Simulation summary

1. Hf₃S₅Te [P3m1, No. 156]: DFT-r2SCAN (remark: doubtful) density of states within about 0.4 eV of the Fermi level 0.177 states/eV per atom
2. Ca₂Pt₃Sb [R3̄m, No. 166], neutral Sb_{Pt} defect, 24-atom simulation cell: MS1 density of states within about 0.4 eV of the Fermi level 0.384 states/eV per atom
3. Sc2ZrAlC [P4/mmm], neutral Sc vacancy, 30-atom cell: r2SCAN+D3(BJ) density of states within about 0.4 eV of the Fermi level 0.354 states/eV per atom
4. La₂CuZn₄Al₃ [P4̄m2, No. 115], Cd_{Al} defect (4-fold site), 6.67% Cd doping: r2SCAN+rVV10 density of states within about 0.4 eV of the Fermi level 0.429 states/eV per atom
5. Co₄Fe₄PdPt₃Ni₄ [C2/m, No. 12]: DFT-PBEsol density of states within about 0.4 eV of the Fermi level 0.943 states/eV per atom, spin polarisation near the Fermi level -57.35 %, largest spin moment on one atom 2.807 μB, energy of mixing from CoFePdNi and CoFePtNi in the P2/m structure -0.604 meV/atom
6. Ti₅Ru₆Al [Immm, No. 71], neutral V_{Ru} defect (next to 1 Al and 7 Ti), 24-atom simulation cell: DFT-PBEsol density of states within about 0.4 eV of the Fermi level 0.490 states/eV per atom
7. BaV₂P₂ [I4/mmm, No. 139], Cr_{V} defect, 1 in every 10 substituted: DFT-r2SCAN density of states within about 0.4 eV of the Fermi level 0.638 states/eV per atom
8. BaPtZn4 [Pmma]: DFT (LDA) density of states within about 0.4 eV of the Fermi level 0.454 states/eV per atom
9. LaPtPdIn [P6̄m2, No. 187], Au_{Pt} defect, 1 in every 8 substituted: HISS density of states within about 0.4 eV of the Fermi level 0.387 states/eV per atom
10. Co₇Cu [Fm3̄m, No. 225], Au_{Cu} defect, 1 in every 4 substituted: DFT-r2SCAN density of states within about 0.4 eV of the Fermi level 0.910 states/eV per atom, spin polarisation near the Fermi level -71.31 %, net spin moment of the cell 51.56 μB, largest spin moment on one atom 1.942 μB
11. TiMoC [R3m, No. 160], S_{C} defect (site 2 of 2), 1 in every 8 substituted: WC density of states within about 0.4 eV of the Fermi level 0.740 states/eV per atom
12. YNi₃Ga₂ [P6/mmm, No. 191], Ca_{Y} defect (6-fold site), 1 in every 6 substituted: DFT-r2SCAN density of states within about 0.4 eV of the Fermi level 0.511 states/eV per atom
13. barium disilicide [P6/mmm, No. 191], Au_{Si} defect, 6.25% Au doping: DFT-r2SCAN density of states within about 0.4 eV of the Fermi level 0.450 states/eV per atom
14. ordered BaMg₀.₅Zn₁.₅Si₂ [P4̄m2, No. 115]: WC density of states within about 0.4 eV of the Fermi level 0.269 states/eV per atom
15. LaPd₆Cu₆ [C2/m, No. 12], neutral V_{Pd} defect (site 1 of 3), 26-atom simulation cell: HSE12s density of states within about 0.4 eV of the Fermi level 0.242 states/eV per atom
16. Ca₂SnBiO₆ [R3, No. 146], neutral Bi_{Ca} defect (site 1 of 2), 30-atom simulation cell: mBEEF density of states within about 0.4 eV of the Fermi level 0.099 states/eV per atom